First-principles data

When ordered PbTe$_{0.5}$S$_{0.5}$ [P4/mmm] is calculated with DFT (PBEsol), the volume is 29.9 Å³/atom.
When Sn$_{4}$BiAs$_{2}$ [P1] is calculated with PET-OMat-S (machine-learned potential) (remark: without LO-TO splitting), the highest zone-center phonon frequency is 193 cm-1.
When Mo2V2STe7 [P3m1] (+1% uniaxial strain along [0001], other dimensions held) is calculated with rev-vdW-DF2, the density of states within about 0.4 eV of the Fermi level is 0.496 states/eV per atom, the spin polarisation near the Fermi level is -9.23 %, the largest spin moment on one atom is 0.819 μB, the energy relative to the unstrained cell is 0.248 meV/atom and the uniaxial stress, positive in tension is 0.376 GPa.
When Pd$_{3}$Fe$_{7}$ [C2/m] (spins ferromagnetic) is calculated with DFT (PBEsol), the net magnetic moment is 1.97 μB/atom.